When an In atom (neighbours O at 2.05, 2.06, 2.08 and 2.09 Å; nearest metal In at 3.21 Å; 2.26 Å from the defect) at an O vacancy (charge +1; the missing O was bonded to 1 In, 1 Ga and 1 Zn; nearest metals Ga at 1.7 Å, Zn at 1.9 Å, In at 2.3 Å, Ga at 2.8 Å and Ga at 3.3 Å) in low-density a-InGaZnO₄ model with ρ = 5.53 g·cm⁻³ is calculated with LAK on r2SCAN geometries (remark: a learned potential made the glass; this form is never the stable one in HSE06), the site-projected s spin magnetisation (PAW sphere) is 0.004 electrons, the p-orbital spin population in the atom's PAW sphere is 0.002 electrons and the nd↑ − nd↓ in the atom's PAW sphere is 0.004 electrons.
We ran r²SCAN on a Ga atom (neighbours O at 1.84, 1.85, 1.89 and 1.99 Å; nearest metal Ga at 2.69 Å; 2.05 Å from the defect) at an O vacancy holding one H (charge 0; as H on metal; the missing O was bonded to 3 Ga; nearest metals Ga at 1.8 Å, Ga at 2.0 Å, Ga at 2.1 Å, Ga at 3.2 Å and Ga at 3.4 Å) in amorphous Ga2O3 (remark: a learned potential made the glass; this form is never the stable one in HSE06) and found that its site-projected s spin magnetisation (PAW sphere) is 0.026 electrons, its p-orbital spin population in the atom's PAW sphere is 0.031 electrons and its nd↑ − nd↓ in the atom's PAW sphere is 0.017 electrons.
We ran LAK on r2SCAN geometries on an O atom (neighbours Ga at 1.85 Å (which has 4 O), Ga at 1.89 Å (4 O), In at 2.40 Å (6 O); 2.05 Å from the defect) at an O vacancy (charge +1; the missing O was bonded to 1 In, 1 Ga and 1 Zn; nearest metals Zn at 1.7 Å, Ga at 2.0 Å, In at 2.2 Å, Ga at 2.8 Å and Zn at 3.5 Å) in amorphous In-Ga-Zn-O (In:Ga:Zn = 2:1:1) (remark: a learned potential made the glass; it may ionize in a larger cell; this form is never the stable one in HSE06) and found that its site-projected s spin magnetisation (PAW sphere) is 0.005 electrons and its p-orbital spin population in the atom's PAW sphere is 0.048 electrons.
We ran LAK on r2SCAN geometries on an O atom (neighbours Zn at 2.04 Å (which has 5 O), Zn at 2.05 Å (4 O), In at 2.22 Å (6 O), In at 2.31 Å (5 O), In at 2.61 Å (6 O); H at 2.25 Å; 2.25 Å from the defect) at interstitial H (charge 0; as H on metal; nearest metals Zn at 1.7 Å, Zn at 2.2 Å, Zn at 2.6 Å, In at 2.6 Å and Zn at 2.6 Å) in a-In-Zn-O (cation ratio In:Zn = 1:5) (remark: a learned potential made the glass; this form is never the stable one in HSE06) and found that its site-projected s spin magnetisation (PAW sphere) is 0.004 electrons and its p-orbital spin population in the atom's PAW sphere is 0.084 electrons.
When an O atom (neighbours Zn at 1.99 Å (which has 4 O), Zn at 2.01 Å (4 O), Zn at 2.02 Å (3 O), In at 2.16 Å (6 O); 2.89 Å from the defect) at an O vacancy (charge +1; the missing O was bonded to 1 In and 2 Zn; nearest metals Zn at 1.7 Å, Zn at 1.9 Å, In at 2.4 Å, In at 3.4 Å and Zn at 3.6 Å) in a-In-Zn-O (cation ratio In:Zn = 1:1) is calculated with LAK on r2SCAN geometries (remark: a learned potential made the glass; it may ionize in a larger cell; this form is never the stable one in HSE06), the site-projected s spin magnetisation (PAW sphere) is 0.004 electrons and the p-orbital spin population in the atom's PAW sphere is 0.034 electrons.
We ran LAK on r2SCAN geometries on an O atom (neighbours Ga at 1.87 Å (which has 3 O), Ga at 1.89 Å (4 O), In at 2.21 Å (5 O); 2.8 Å from the defect) at an O vacancy (charge +1; the missing O was bonded to 3 Ga; nearest metals Ga at 1.7 Å, Ga at 2.1 Å, Ga at 2.4 Å, Ga at 3.4 Å and In at 3.6 Å) in amorphous In-Ga-Zn-O (In:Ga:Zn = 1:4:1) (remark: a learned potential made the glass; this form is never the stable one in HSE06) and found that its site-projected s spin magnetisation (PAW sphere) is 0.005 electrons and its p-orbital spin population in the atom's PAW sphere is 0.035 electrons.
We ran r²SCAN on an O atom (neighbours Zn at 1.98 Å (which has 5 O), Zn at 2.02 Å (4 O), In at 2.14 Å (5 O); 2.31 Å from the defect) at interstitial H (charge 0; as H on metal; nearest metals Zn at 1.7 Å, Zn at 2.4 Å, In at 2.8 Å, In at 3.1 Å and Zn at 3.2 Å) in a-In-Zn-O (cation ratio In:Zn = 2:1) (remark: a learned potential made the glass; the structure isn't a minimum in HSE06; this form is never the stable one in HSE06) and found that its site-projected s spin magnetisation (PAW sphere) is 0.007 electrons and its p-orbital spin population in the atom's PAW sphere is 0.142 electrons.
We ran HSE06 on r2SCAN geometries on an In atom (neighbours O at 2.17, 2.18, 2.18, 2.23, 2.25 and 2.27 Å; nearest metal In at 3.08 Å; 4.69 Å from the defect) at an O vacancy (charge +1; the missing O was bonded to 3 In; nearest metals In at 2.0 Å, In at 2.2 Å, In at 2.3 Å, In at 3.1 Å and In at 3.6 Å) in amorphous In-Ga-Zn-O (In:Ga:Zn = 10:1:1) (remark: a learned potential made the glass; it may ionize in a larger cell; this form is never the stable one in HSE06) and found that its site-projected s spin magnetisation (PAW sphere) is 0.005 electrons, its p-orbital spin population in the atom's PAW sphere is 0.001 electrons and its nd↑ − nd↓ in the atom's PAW sphere is 0.000 electrons.
We ran HSE06 on r2SCAN geometries on an In atom (neighbours O at 2.08, 2.20, 2.25, 2.32, 2.33 and 2.34 Å; nearest metal Ga at 3.04 Å; 4.57 Å from the defect) at an O vacancy (charge +1; the missing O was bonded to 2 In and 2 Ga; nearest metals Ga at 1.9 Å, In at 2.3 Å, Ga at 2.5 Å, In at 2.8 Å and In at 3.6 Å) in amorphous In-Ga-Zn-O (In:Ga:Zn = 2:3:1) (remark: a learned potential made the glass; it may ionize in a larger cell; this form is never the stable one in HSE06) and found that its site-projected s spin magnetisation (PAW sphere) is 0.002 electrons, its p-orbital spin population in the atom's PAW sphere is 0.001 electrons and its nd↑ − nd↓ in the atom's PAW sphere is 0.000 electrons.
We ran r²SCAN on an O atom (neighbours Zn at 1.98 Å (which has 4 O), Zn at 2.06 Å (5 O), Zn at 2.08 Å (4 O), In at 2.36 Å (4 O); 2.64 Å from the defect) at an O vacancy (charge +1; the missing O was bonded to 1 In and 3 Zn; nearest metals In at 1.9 Å, Zn at 2.0 Å, Zn at 2.1 Å, Zn at 2.3 Å and Zn at 3.4 Å) in a-In-Zn-O (cation ratio In:Zn = 1:3) (remark: a learned potential made the glass; it may ionize in a larger cell; this form is never the stable one in HSE06) and found that its site-projected s spin magnetisation (PAW sphere) is 0.007 electrons and its p-orbital spin population in the atom's PAW sphere is 0.061 electrons.
We ran HSE06 on r2SCAN geometries on an O atom (neighbours Zn at 1.89 Å (which has 2 O), Zn at 2.00 Å (4 O), Zn at 2.00 Å (4 O), Zn at 2.02 Å (4 O); 3.13 Å from the defect) at an O vacancy (charge +1; the missing O was bonded to 1 In and 3 Zn; nearest metals Zn at 1.9 Å, Zn at 2.5 Å, In at 2.5 Å, Zn at 2.7 Å and Zn at 3.0 Å) in a-In-Zn-O (cation ratio In:Zn = 1:2) (remark: a learned potential made the glass; this form is never the stable one in HSE06) and found that its site-projected s spin magnetisation (PAW sphere) is 0.004 electrons and its p-orbital spin population in the atom's PAW sphere is 0.045 electrons.
We ran r²SCAN on a Zn atom (neighbours O at 1.96, 1.98, 2.03 and 2.03 Å; nearest metal Zn at 3.08 Å; 2.02 Å from the defect) at an O vacancy (charge +1; the missing O was bonded to 2 Ga and 1 Zn; nearest metals Ga at 1.5 Å, Ga at 1.8 Å, Zn at 2.0 Å, In at 3.2 Å and Zn at 3.2 Å) in amorphous In-Ga-Zn-O (In:Ga:Zn = 1:1:2) (remark: a learned potential made the glass; the structure isn't a minimum in HSE06; this form is never the stable one in HSE06) and found that its site-projected s spin magnetisation (PAW sphere) is -0.004 electrons, its p-orbital spin population in the atom's PAW sphere is -0.002 electrons and its nd↑ − nd↓ in the atom's PAW sphere is 0.012 electrons.
When a Ga atom (neighbours O at 1.85, 1.93, 1.97 and 1.99 Å; H at 1.95 Å; nearest metal Zn at 2.90 Å; 1.95 Å from the defect) at interstitial H (charge 0; as H on metal; nearest metals Zn at 1.7 Å, Ga at 1.9 Å, Ga at 2.7 Å, Zn at 2.9 Å and Ga at 2.9 Å) in a-Ga-Zn-O (cation ratio Ga:Zn = 1:2) is calculated with r²SCAN (remark: a learned potential made the glass; the structure isn't a minimum in HSE06; this form is never the stable one in HSE06), the site-projected s spin magnetisation (PAW sphere) is -0.006 electrons, the p-orbital spin population in the atom's PAW sphere is -0.003 electrons and the nd↑ − nd↓ in the atom's PAW sphere is 0.012 electrons.
We ran r²SCAN on an O atom (neighbours Ga at 1.81 Å (which has 3 O), Zn at 1.94 Å (4 O), Zn at 2.02 Å (4 O); 2.66 Å from the defect) at an O vacancy (charge +1; the missing O was bonded to 2 Ga and 1 Zn; nearest metals Ga at 1.4 Å, Ga at 1.7 Å, Zn at 2.6 Å, Zn at 3.1 Å and Zn at 3.2 Å) in a-Ga-Zn-O (cation ratio Ga:Zn = 1:5) (remark: a learned potential made the glass; the structure isn't a minimum in HSE06; this form is never the stable one in HSE06) and found that its site-projected s spin magnetisation (PAW sphere) is 0.005 electrons and its p-orbital spin population in the atom's PAW sphere is 0.098 electrons.
When an In atom (neighbours O at 2.03, 2.11, 2.13 and 2.18 Å; nearest metal In at 3.23 Å; 2.34 Å from the defect) at an O vacancy (charge +1; the missing O was bonded to 3 In; nearest metals In at 2.0 Å, In at 2.0 Å, In at 2.3 Å, Zn at 3.4 Å and Zn at 3.5 Å) in a-In-Zn-O (cation ratio In:Zn = 5:1) is calculated with HSE06 on r2SCAN geometries (remark: a learned potential made the glass; it may ionize in a larger cell; this form is never the stable one in HSE06), the site-projected s spin magnetisation (PAW sphere) is 0.016 electrons, the p-orbital spin population in the atom's PAW sphere is 0.004 electrons and the nd↑ − nd↓ in the atom's PAW sphere is 0.004 electrons.
We ran HSE06 on r2SCAN geometries on an O atom (neighbours Ga at 1.82 Å (which has 4 O), Ga at 1.90 Å (3 O), Ga at 1.95 Å (5 O); 3.29 Å from the defect) at an O vacancy holding one H (charge 0; as H on metal; the missing O was bonded to 2 Ga and 1 Zn; nearest metals Ga at 1.9 Å, Ga at 2.0 Å, Zn at 2.3 Å, Ga at 3.2 Å and Ga at 3.3 Å) in a-Ga-Zn-O (cation ratio Ga:Zn = 5:1) (remark: a learned potential made the glass; it may ionize in a larger cell; this form is never the stable one in HSE06) and found that its site-projected s spin magnetisation (PAW sphere) is 0.006 electrons and its p-orbital spin population in the atom's PAW sphere is 0.041 electrons.
We ran LAK on r2SCAN geometries on an In atom (neighbours O at 2.06, 2.10, 2.31 and 2.32 Å; nearest metal Ga at 3.06 Å; 2.08 Å from the defect) at an O vacancy (charge +1; the missing O was bonded to 2 In and 1 Ga; nearest metals Ga at 1.9 Å, In at 2.1 Å, In at 2.4 Å, Ga at 3.0 Å and Ga at 3.4 Å) in a-In-Ga-O (cation ratio In:Ga = 1:2) (remark: a learned potential made the glass; this form is never the stable one in HSE06) and found that its site-projected s spin magnetisation (PAW sphere) is 0.066 electrons, its p-orbital spin population in the atom's PAW sphere is 0.045 electrons and its nd↑ − nd↓ in the atom's PAW sphere is 0.005 electrons.
When a Zn atom (neighbours O at 1.90, 1.91 and 2.00 Å; H at 1.85 Å; nearest metal Zn at 2.74 Å; 1.66 Å from the defect) at an O vacancy holding two H (charge +1; as one H on metal and a hydroxyl; the missing O was bonded to 2 Ga and 2 Zn; nearest metals Zn at 1.7 Å, Ga at 1.9 Å, Ga at 2.3 Å, Zn at 2.5 Å and Ga at 3.4 Å) in amorphous In-Ga-Zn-O (In:Ga:Zn = 1:3:2) is calculated with HSE06 on r2SCAN geometries (remark: a learned potential made the glass; it may ionize in a larger cell; this form is never the stable one in HSE06), the site-projected s spin magnetisation (PAW sphere) is 0.032 electrons, the p-orbital spin population in the atom's PAW sphere is 0.033 electrons and the nd↑ − nd↓ in the atom's PAW sphere is 0.011 electrons.
When a Zn atom (neighbours O at 1.88, 1.97 and 2.01 Å; nearest metal Zn at 2.81 Å; 1.7 Å from the defect) at an O vacancy (charge +1; the missing O was bonded to 1 Ga and 3 Zn; nearest metals Zn at 1.6 Å, Zn at 1.7 Å, Zn at 2.4 Å, Ga at 3.1 Å and Ga at 3.3 Å) in a-Ga-Zn-O (cation ratio Ga:Zn = 1:1) is calculated with r²SCAN (remark: a learned potential made the glass; this form is never the stable one in HSE06), the site-projected s spin magnetisation (PAW sphere) is 0.061 electrons, the p-orbital spin population in the atom's PAW sphere is 0.062 electrons and the nd↑ − nd↓ in the atom's PAW sphere is 0.007 electrons.
We ran LAK on r2SCAN geometries on an O atom (neighbours Ga at 1.85 Å (which has 3 O), Ga at 1.88 Å (4 O), Zn at 1.98 Å (5 O); 2.97 Å from the defect) at an O vacancy (charge +1; the missing O was bonded to 1 In, 1 Ga and 1 Zn; nearest metals Ga at 2.1 Å, In at 2.1 Å, Zn at 2.5 Å, Zn at 3.2 Å and Ga at 3.4 Å) in amorphous In-Ga-Zn-O (In:Ga:Zn = 1:3:6) (remark: a learned potential made the glass; this form is never the stable one in HSE06) and found that its site-projected s spin magnetisation (PAW sphere) is 0.008 electrons and its p-orbital spin population in the atom's PAW sphere is 0.059 electrons.
When an O atom (neighbours Ga at 1.89 Å (which has 4 O), In at 2.19 Å (4 O), In at 2.20 Å (6 O), In at 2.57 Å (5 O); 3.39 Å from the defect) at an O vacancy (charge +1; the missing O was bonded to 1 In, 1 Ga and 2 Zn; nearest metals Ga at 1.8 Å, In at 2.0 Å, Zn at 2.6 Å, Zn at 2.8 Å and Zn at 2.9 Å) in amorphous In-Ga-Zn-O (In:Ga:Zn = 3:1:2) is calculated with LAK on r2SCAN geometries (remark: a learned potential made the glass; the structure isn't a minimum in HSE06; this form is never the stable one in HSE06), the site-projected s spin magnetisation (PAW sphere) is 0.005 electrons and the p-orbital spin population in the atom's PAW sphere is 0.061 electrons.
When a Ga atom (neighbours O at 1.85, 1.91 and 1.93 Å; nearest metal Zn at 2.96 Å; 1.78 Å from the defect) with the most spin in its sphere at an O vacancy (charge +1; the missing O was bonded to 1 In and 2 Ga; nearest metals Ga at 1.8 Å, Ga at 2.3 Å, In at 3.3 Å, In at 3.3 Å and Ga at 3.5 Å) in amorphous In-Ga-Zn-O (In:Ga:Zn = 1:2:1) is calculated with r²SCAN (remark: a learned potential made the glass; this form is never the stable one in HSE06), the site-projected s spin magnetisation (PAW sphere) is 0.182 electrons, the p-orbital spin population in the atom's PAW sphere is 0.134 electrons and the nd↑ − nd↓ in the atom's PAW sphere is -0.004 electrons.
When an O atom (neighbours Zn at 1.92 Å (which has 3 O), Zn at 1.98 Å (4 O), Zn at 2.02 Å (4 O), In at 2.20 Å (6 O); 3.52 Å from the defect) at an O vacancy (charge +1; the missing O was bonded to 4 Zn; nearest metals Zn at 2.0 Å, Zn at 2.1 Å, Zn at 2.2 Å, Zn at 3.2 Å and Zn at 3.3 Å) in amorphous In-Ga-Zn oxide (In:Ga:Zn = 1:1:4) is calculated with HSE06 on r2SCAN geometries (remark: a learned potential made the glass; this form is never the stable one in HSE06), the site-projected s spin magnetisation (PAW sphere) is 0.003 electrons and the p-orbital spin population in the atom's PAW sphere is 0.025 electrons.
We ran r²SCAN on an O atom (neighbours In at 2.16 Å (which has 6 O), In at 2.16 Å (4 O), In at 2.19 Å (5 O), In at 2.34 Å (6 O); 3.25 Å from the defect) at an O vacancy (charge +1; the missing O was bonded to 1 In and 3 Zn; nearest metals In at 2.1 Å, Zn at 2.2 Å, Zn at 2.5 Å, Zn at 2.7 Å and Zn at 3.3 Å) in amorphous In-Ga-Zn oxide (In:Ga:Zn = 3:1:1) (remark: a learned potential made the glass; it may ionize in a larger cell; this form is never the stable one in HSE06) and found that its site-projected s spin magnetisation (PAW sphere) is 0.008 electrons and its p-orbital spin population in the atom's PAW sphere is 0.033 electrons.
When an H atom (neighbours Ga at 1.92 Å (which has 4 O); nearest O at 2.11 and 2.18 Å) with the most spin in its sphere at interstitial H (charge 0; as H on metal; nearest metals Ga at 1.9 Å, Ga at 2.5 Å, In at 2.7 Å, Ga at 2.7 Å and In at 2.7 Å) in a-In-Ga-O (cation ratio In:Ga = 1:1) is calculated with HSE06 on r2SCAN geometries (remark: a learned potential made the glass; this form is never the stable one in HSE06), the site-projected s spin magnetisation (PAW sphere) is 0.300 electrons.
We ran LAK on r2SCAN geometries on a Ga atom (neighbours O at 1.81, 1.82 and 2.00 Å; nearest metal Ga at 2.65 Å; 2.53 Å from the defect) with the most spin in its sphere at an O vacancy holding one H (charge 0; as H on metal; the missing O was bonded to 2 Ga and 2 Zn; nearest metals Zn at 1.7 Å, Ga at 2.1 Å, Zn at 2.4 Å, Ga at 2.5 Å and Ga at 3.5 Å) in a-Ga-Zn-O (cation ratio Ga:Zn = 2:1) (remark: a learned potential made the glass; this form is never the stable one in HSE06) and found that its site-projected s spin magnetisation (PAW sphere) is 0.083 electrons, its p-orbital spin population in the atom's PAW sphere is 0.085 electrons and its nd↑ − nd↓ in the atom's PAW sphere is 0.016 electrons.
We ran HSE06 on r2SCAN geometries on an O atom (neighbours Ga at 1.78 Å (which has 3 O), Ga at 1.91 Å (4 O), Ga at 2.11 Å (5 O); 2.77 Å from the defect) at an O vacancy holding two H (charge +1; as H2; the missing O was bonded to 1 In and 2 Ga; nearest metals Ga at 1.9 Å, Ga at 2.2 Å, In at 2.4 Å, Ga at 3.3 Å and Ga at 3.6 Å) in amorphous In-Ga oxide (In:Ga = 1:5) (remark: a learned potential made the glass; this form is never the stable one in HSE06) and found that its site-projected s spin magnetisation (PAW sphere) is 0.002 electrons and its p-orbital spin population in the atom's PAW sphere is 0.027 electrons.